With r2SCAN, we obtain for an O atom (bonded to 2 In, 1 Ga and 1 Zn; 3.54 Å from the defect) at an O vacancy holding one H (charge -1; as H on metal; the missing O was bonded to 2 In and 1 Zn; nearest metals In at 2.0 Å, In at 2.1 Å, Zn at 2.4 Å, Ga at 2.8 Å and Ga at 2.9 Å) in amorphous InGaZnO4 (remark: such values missed their lab check; a learned potential made the glass; metals trap two of the electrons, and in HSE06 such forms are almost never as stable as charge +1) a ¹⁷O quadrupole coupling constant (C_Q) of -2.93 MHz and a ηQ of 0.33.
With HSE06 on r2SCAN geometries, we obtain for an O atom (bonded to 3 In; 3.33 Å from the defect) at interstitial H (charge +1; as a hydroxyl; nearest metals In at 2.6 Å, In at 2.7 Å, Ga at 2.9 Å, In at 3.0 Å and Ga at 3.1 Å) in a-In–Ga–Zn–O with cation ratio In:Ga:Zn = 3:1:2 (remark: such values missed their lab check; a learned potential made the glass) a ¹⁷O quadrupole coupling constant (C_Q) of 6.49 MHz.
Calculations on an O atom (bonded to 2 In and 1 Ga; 3.40 Å from the defect) at interstitial H (charge -1; as a hydroxyl; nearest metals Zn at 2.6 Å, Ga at 2.6 Å, Ga at 2.7 Å, In at 3.3 Å and In at 3.3 Å) in a-In–Ga–Zn–O with cation ratio In:Ga:Zn = 1:3:2 with LAK on r2SCAN geometries (remark: such values missed their lab check; a learned potential made the glass; metals trap two of the electrons, and in HSE06 such forms are almost never as stable as charge +1) yield a ¹⁷O quadrupole coupling constant (C_Q) of 3.52 MHz.
With HSE06 on r2SCAN geometries, we obtain for an O atom (bonded to 1 In, 1 Ga and 1 Zn; 3.11 Å from the defect) at an O vacancy holding one H (charge +1; as H on metal; the missing O was bonded to 1 In, 1 Ga and 2 Zn; nearest metals In at 2.0 Å, Zn at 2.3 Å, Zn at 2.4 Å, Ga at 2.7 Å and Zn at 3.5 Å) in a-In–Ga–Zn–O with cation ratio In:Ga:Zn = 1:1:2 (remark: such values missed their lab check; a learned potential made the glass; includes a lasting rearrangement of the glass) a ¹⁷O quadrupole coupling constant (C_Q) of 4.51 MHz.
Calculations on an O atom (bonded to 1 In and 2 Ga; 3.38 Å from the defect) at interstitial H (charge +1; as a hydroxyl; nearest metals In at 2.6 Å, Ga at 2.6 Å, In at 2.8 Å, In at 3.1 Å and In at 3.1 Å) in a-In–Ga–Zn–O with cation ratio In:Ga:Zn = 3:2:1 with LAK on r2SCAN geometries (remark: such values missed their lab check; a learned potential made the glass; includes a lasting rearrangement of the glass) yield a ¹⁷O quadrupole coupling constant (C_Q) of 5.67 MHz.
With r2SCAN, we obtain for an O atom (bonded to 1 Ga and 2 Zn; to 4 Zn without the defect; 2.62 Å from the defect) at an O vacancy holding one H (charge +1; as H on metal; the missing O was bonded to 2 Ga and 1 Zn; nearest metals Ga at 1.7 Å, Zn at 1.8 Å, Ga at 3.0 Å, Zn at 3.5 Å and Zn at 3.5 Å) in amorphous oxide of Ga and Zn in the atomic ratio 1:5 (remark: such values missed their lab check; a learned potential made the glass; includes a lasting rearrangement of the glass) a ¹⁷O quadrupole coupling constant (C_Q) of 4.52 MHz and a ηQ of 0.74.
Calculations on an O atom (bonded to 3 Ga; 2.42 Å from the defect) at an O vacancy holding one H (charge +1; as H on metal; the missing O was bonded to 3 Ga; nearest metals Ga at 1.8 Å, Ga at 2.0 Å, Ga at 2.3 Å, Ga at 3.1 Å and Ga at 3.2 Å) in amorphous Ga2O3 with r2SCAN (remark: such values missed their lab check; a learned potential made the glass) yield a ¹⁷O quadrupole coupling constant (C_Q) of 4.03 MHz and a ηQ of 0.49.
With LAK on r2SCAN geometries, we obtain for an O atom (bonded to 3 Ga at 1.88 to 2.05 Å) in amorphous oxide of In and Ga in the atomic ratio 1:5 (defect-free, quenched sample 1) (remark: such values missed their lab check; a learned potential made the glass) a ¹⁷O quadrupole coupling constant (C_Q) of 2.89 MHz.